Simulation summary

Cu₂O(100) with a bridging OH density of 5.6 nm⁻², as a model of the native oxide on Cu, reaction butanal → butanal* (bound by its C and its O), cell footprint 1.43 nm² by optB88-vdW//r²SCAN+rVV10 (remark: r2SCAN+rVV10 missed its lab check on barriers) => activation barrier (from the adsorbed state) 0.88 eV, transition-state energy (relative to the separated reactants) 0.12 eV
amorphous InGaZnO4 (cooled at 3 K/ps), In atom (neighbours O at 2.02, 2.07, 2.12, 2.22 and 2.25 Å; nearest metal Ga at 3.07 Å; 2.33 Å from the defect) at an O vacancy (charge +2; the missing O was bonded to 3 In and 1 Zn; nearest metals In at 2.2 Å, In at 2.3 Å, In at 2.6 Å, Zn at 2.7 Å and Ga at 3.1 Å) by HSE06 on r²SCAN geometries (remark: such values missed their lab check, which had only other elements; a learned potential made the glass) => quadrupole coupling C_Q of ¹¹⁵In 101 MHz, field-gradient asymmetry η 0.66
2H-tungsten diselenide (P6₃/mmc, #194), tantalum atom occupying a tungsten lattice site, polytype 2H, measured unit-cell dimensions, charge q = -1 by r²SCAN (remark: such values missed their lab check, which had only other elements) => initial-state Se 3d binding-energy shift from the perfect crystal (mean over 6 atoms 2.6 Å from the defect's centre) -0.63 eV, initial-state W 4f binding-energy shift from the perfect crystal (mean over 6 atoms 3.3 Å from the defect's centre) -0.45 eV, initial-state Se 3d binding-energy shift from the perfect crystal (mean over 3 atoms 4.1 Å from the defect's centre) -0.35 eV
heavily Sn-doped 4H-SiC (P6_3mc) with 2.78% substitution on the C sublattice (1.3×10²¹ cm⁻³), periodic neutral impurity centers of 3m symmetry, hexagonal site with a first shell of 4 Si, pristine r2SCAN lattice vectors, non-SOC calculation by r²SCAN (remark: not checked against measurements; another form is close in energy, and other methods may prefer it) => shift of the conduction band edge on doping (aligned at the host's cores) -0.069 eV, spectral weight kept by the conduction band edge 92 %, share of the conduction band edge on Sn 5.4 %
gas-phase EI fragmentation pathway RhOF₂ + e⁻ → RhOF + F⁺ + 2e⁻ by ωB97M-V//ωB97X-D3(BJ) (remark: not checked against measurements) => thermochemical threshold energy at 0 K 20.59 eV
a 2-atom Co cluster on Si0.5Ge0.5(100)-(2×1), with one H on each dimer atom, lowest form found, including any reaction with the surface by HSE06+D3(BJ)//r²SCAN+rVV10 (remark: the same calculation in r2SCAN+rVV10 missed its lab check; it reacts with the surface, and a lower structure may well be missing; the program warned about an electronic state) => binding energy per atom against free atoms (positive if bound) 1.96 eV
amorphous Ga-Zn oxide (Ga:Zn = 1:5), O atom (of those within 4 Å) whose 1s level changes most at an O vacancy holding one H (charge -1; with two electrons trapped on metals) by LAK on r²SCAN geometries (remark: such values missed their lab check; a learned potential made the glass; some sites may ionize in a larger cell; most sites are probably less stable than at charge +1) => size of the quadrupole coupling C_Q of ¹⁷O (mean over 6 sites) 2.71 MHz, size of the quadrupole coupling C_Q of ¹⁷O (lowest of 6 sites) 1.11 MHz, size of the quadrupole coupling C_Q of ¹⁷O (highest of 6 sites) 3.65 MHz, scatter (1σ) of the size of the quadrupole coupling C_Q of ¹⁷O (over 6 sites) 1.06 MHz
amorphous 2:2:1 indium-gallium-zinc oxide, In atom (bonded to 5 O; 3.44 Å from the defect) at interstitial H (charge -1; as H on metal; nearest metals In at 1.9 Å, In at 1.9 Å, Zn at 3.0 Å, Ga at 3.3 Å and In at 3.4 Å) by r²SCAN (remark: such values missed their lab check, which had only other elements; a learned potential made the glass; usually not the lowest form at this charge) => quadrupole coupling C_Q of ¹¹⁵In -132 MHz, field-gradient asymmetry η 0.46
180° ferroelectric domain wall lying in the (213̄0) plane of wurtzite MgS, kinked IDB*, kink spacing 2½ cells, migrating by kink motion by r²SCAN+rVV10 => mean bond length of Mg (inside a domain) 2.445 Å, mean bond length of Mg (at the wall) 2.443 Å, mean bond length of Mg (at the moving wall's transition state) 2.439 Å
alpha-quartz silica, carbon atom occupying a silicon lattice site complexed with a hafnium atom occupying a silicon lattice site, charge 0, C1 symmetry, local vibrational mode: the 2nd highest of 5, in a phonon gap by r²SCAN (remark: the structure may be metastable in r2SCAN) => share of the mode's kinetic energy (on the defect's C) 0.38, share of the mode's kinetic energy (on a nearby O, the higher in share of 2 such) 0.13, share of the mode's kinetic energy (on an O 1.40 Å from the defect's C) 0.07, share of the mode's kinetic energy (on a nearby O, the lower in share of 2 such) 0.06, share of the mode's kinetic energy (on an O 1.39 Å from the defect's C) 0.04, angle of the motion from the c axis (for the defect's C) 50 degrees
reaction [Ge(H₂PO₄)(OH)₃(H₂O)] + H₃PO₄ ⇌ [Ge(H₂PO₄)₂(OH)₂(H₂O)] + H₂O in aqueous solution, ligand, in any protonation state: phosphate by r²SCAN-D4/SMD//B3LYP-D4 with 12 explicit outer waters (remark: not checked against measurements, and ωB97M-V/SMD's mean absolute error on binding constants is 1.8 log units; a species may have a lower form) => log10 of the equilibrium constant at 25 °C 2.4
pristine W(100), one impact of a neutral 15 eV He atom, normally incident, aimed 1.29 Å from one top-layer W atom and 1.64 Å from another, substrate temperature 0 K, depths relative to the highest substrate atom, negative above it by r²SCAN molecular dynamics (remark: one trajectory, not a mean) => kinetic energy of the slab (at 0.5 fs) 0.00 eV, kinetic energy of the slab (at 2.9 fs) 0.00 eV, kinetic energy of the slab (at 5.4 fs) 0.00 eV, kinetic energy of the slab (at 7.8 fs) 0.00 eV, kinetic energy of the slab (at 10.5 fs) 0.01 eV, kinetic energy of the slab (at 13.7 fs) 0.12 eV
free-standing ZrO₂ slab (parent phase: monoclinic P21/c, orientation: (1̄01), cation layers: 8), with 3 adsorbed H₂O per face in a 35 Å² surface unit cell by r²SCAN+rVV10 (remark: not checked against measurements) => mean cation Bader charge in cation layer 1 (counted from the surface, mean of both faces) 2.70 e, mean cation Bader charge in cation layer 2 (counted from the surface, mean of both faces) 2.67 e, mean cation Bader charge in cation layer 3 (counted from the surface, mean of both faces) 2.67 e, mean cation Bader charge in cation layer 4 (counted from the surface, mean of both faces) 2.67 e
the reaction MoF6(g) + 3/2 CH3OH(g) → Mo(s) + 3/2 CO(g) + 6 HF(g) by r²SCAN+rVV10//rev-vdW-DF2 (remark: this method missed its lab check, putting depositions too far uphill) => electronic reaction energy 4.23 eV, reaction free energy with each gas at 1 bar (200 °C) 0.59 eV, reaction free energy with each gas at 1 bar (300 °C) -0.11 eV, reaction free energy with each gas at 1 bar (400 °C) -0.80 eV
2H-MoS2 (P63/mmc), Ru on Mo's site by r²SCAN+rVV10 (remark: the spin is unsure; a lower state may be missing) => unpaired electrons (charge -1) 1, local moment on the Ru atom (charge -1, in its PAW sphere) 0.28 μB
Be₂Nb₃ (P4/mbm, #127) by RPBE + Boltzmann transport (remark: the same calculation in r2SCAN missed its lab check; the mean free path is too short for Boltzmann transport to be reliable) => phonon-limited resistivity at 673 K (along a) 117 μΩ cm, phonon-limited resistivity at 673 K (along c) 68.4 μΩ cm, phonon-limited resistivity at 673 K (averaged over directions) 94.4 μΩ cm
transfer of one chlorine atom from Si₂Cl₆* to the surface, leaving SiCl₂SiCl₃*, on Ni/Si-terminated NiSi(111) with Si preadsorbed at an areal density of 2.6 nm⁻², 1.16 nm² of surface per periodic cell by rev-vdW-DF2 (remark: not checked against measurements) => reaction energy (each species adsorbed separately) -0.93 eV
unsupported 8-cation-layer (101) slab cleaved from ferroelectric o-HfO₂ (Pca21), polarization along c, H₂O adsorbed on both sides, 5 per side per 36 Å² surface cell by LDA on r²SCAN+rVV10 geometries (remark: not checked against measurements; includes the effect of the field from its faces' net charge; it may have no barrier to the lower form; only metastable) => excess energy per surface area (mean of both faces, relative to the crystal and free H2O at 0 K) -1.216 J/m², energy relative to the bulk monoclinic (P21/c) phase and free H2O at 0 K -296.6 meV per cation
an isolated pair of neutral Cl and Ag atoms, lowest electronic state found, relative to the separate atoms by scalar-relativistic r²SCAN (remark: not checked against measurements) => interaction energy (2 Å apart) -2.581 eV
corundum-type gallium oxide, silicon atom occupying an oxygen lattice site by HSE (remark: the host's gap may be too narrow) => transition level above valence band (+4/+2) 3.73 eV, transition level below conduction band (+4/+2) 0.91 eV
elementary step SiBr₃CH₃* + * → SiBr₃* + CH₃* on Si-terminated NbSi₂(101̄2) by harmonic transition-state theory on RPBE//rev-vdW-DF2 (remark: only an estimate, as no saddle converged; further bonds break past the saddle; the reactant is unbound in this method, so this means little) => log10 of the forward rate constant in s⁻¹ (200 °C) -6.2, log10 of the forward rate constant in s⁻¹ (300 °C) -2.8, log10 of the forward rate constant in s⁻¹ (400 °C) -0.5
cubic diamond (carbon), substitutional tin impurity by HSE (remark: not converged with the cell's size) => zero phonon line (electron capture at charge +1) 5.11 eV, relaxation energy (electron capture at charge +1) 0.16 eV, mean phonon energy (electron capture at charge +1) 149 meV, lower bound on the Huang Rhys factor (electron capture at charge +1) 1.1, classical barrier to nonradiative capture (electron capture at charge +1) 37.14 eV, emission peak if radiative (electron capture at charge +1) 4.94 eV
w-GaN:Sc with Sc at 25% of cation sites, (0001)-oriented film at -3% biaxial strain, single Ga₃₆Sc₁₂N₄₈ special quasirandom structure, lowest unconstrained polarization-switching path found for 48 formula units by HSE06 on r²SCAN+rVV10 geometries (remark: not checked against measurements) => switching barrier 98.8 meV per formula unit
2H-aluminum nitride, magnesium atom occupying an aluminum lattice site complexed with an aluminum vacancy defect, at the global minimum of its migration energy profile by r²SCAN (remark: the pair may not be bound; a rival form or path lies close; not checked against measurements) => lowest principal value of the elastic dipole (positive if it expands the crystal) (charge -4, Fermi level at the valence band top) -12.0 eV, middle principal value of the elastic dipole (positive if it expands the crystal) (charge -4, Fermi level at the valence band top) 34.3 eV, highest principal value of the elastic dipole (positive if it expands the crystal) (charge -4, Fermi level at the valence band top) 35.1 eV
non-crystalline TiO₂ with 4.1 surface OH groups per square nanometer, reaction O-[C5H13O2Si]* + MoCl5 → O-MoCl4* + [C5H13O2Si]Cl* at a full inhibitor layer of trimethoxy(propyl)silane (bound by Si(nPr)(OMe)3 + H* → SiC5H13O2* + CH4O; 2.0 per nm²), less one molecule per cell,, cell footprint 1.46 nm² by rev-vdW-DF2//r²SCAN+rVV10 (remark: not checked against measurements; from a constrained structure, not a true saddle; one patch of a glass that a learned potential made; the true top may be higher) => transition-state energy (relative to the separated reactants) 0.03 eV, activation barrier (from the adsorbed state) 1.35 eV
amorphous In-Ga-Zn oxide (In:Ga:Zn = 1:3:2), Ga atom (neighbours O at 1.81, 1.83 and 1.88 Å; H at 1.56 Å; nearest metal Ga at 3.02 Å; 1.56 Å from the defect) at an O vacancy holding one H (charge +1; as H on metal; the missing O was bonded to 2 Ga and 1 Zn; nearest metals Ga at 1.7 Å, Zn at 1.9 Å, Ga at 2.1 Å, Ga at 2.9 Å and In at 3.5 Å) by r²SCAN (remark: such values missed their lab check; a learned potential made the glass) => quadrupole coupling C_Q of ⁷¹Ga -15.2 MHz, field-gradient asymmetry η 0.69
CH₃C(C)CH₃ on the mixed aluminum/cobalt-terminated CoAl (110) surface by r²SCAN+rVV10//rev-vdW-DF2 (remark: the same calculation in rev-vdW-DF2 missed its lab check; the slab's lower magnetic state isn't used) => formation energy (against CH4(g) and H2(g)) 2.97 eV
boron nitride (BN) (F4̄3m, #216), carbon atom occupying a boron lattice site, charge 0, 1 unpaired e⁻, defect conc. 1E20/cm³, temp. 300 K, BTE-RTA by HSE06 (partly with r²SCAN force constants) + T-matrix and Boltzmann transport (remark: the same calculation in r2SCAN missed its lab check; leaves out scattering by the defect's spin or reorientation) => phonon frequency (below which 50% of the heat is carried) 8.6 THz, phonon mean free path (below which 50% of the heat is carried) 410 nm
ruthenium aluminide (RuAl) (Pm3̄m, #221), copper diffusing by the vacancy mechanism, occupying the Al lattice site, associated with a missing Al atom by optB86b-vdW on r²SCAN geometries (remark: not checked against measurements; a structure wasn't relaxed in its final electronic state; an upper bound; activation energies built on it missed their lab check) => migration barrier (in all three dimensions) 3.07 eV, top of the highest hop in which the guest moves (above the lowest guest-vacancy pair) 1.10 eV
outward H diffusion at NiAl(110) (Al/Ni termination), initial state: most stable subsurface site down to 2.15 Å, final state: most stable surface site, 1.4 H atoms nm⁻², tunneling excluded by r²SCAN+rVV10 + harmonic transition-state theory on rescaled rev-vdW-DF2 geometries and vibrations (remark: not checked against measurements) => log10 of the rate constant in s⁻¹ (200 °C) 9.3, log10 of the rate constant in s⁻¹ (300 °C) 9.9, log10 of the rate constant in s⁻¹ (400 °C) 10.4
aqueous conversion of [TiO(SO4)(H2O)4] (distorted octahedral, singlet, ligand bound by 1 sulfuryl O) to [Ti(SO4)(OH)2(H2O)3] (octahedral, singlet, ligand bound by 1 sulfuryl O), balanced by liquid water; ligand, in any protonation state: sulfate by LC-ωPBE-D3(BJ)/SMD//B3LYP-D4 with no outer waters (remark: not checked against measurements) => standard Gibbs energy change at 25 °C 5.0 kJ/mol
gaseous SiCl3(SH), name: trichloro(sulfanyl)silane by ωB97M-V//ωB97X-D3(BJ) => S 3p share of the orbital emptied by vertical ionization 84 %, Cl 3p share of the orbital emptied by vertical ionization 13 %, root-mean-square radius of the orbital emptied by vertical ionization 1.7 Å